Calculated properties

Compound  Symmetry  Case  Theory  Surface energy σ [J/m2]
Ti3AlC2  P63/mmc  (10-10) surface  GGA-PBEsol  2.29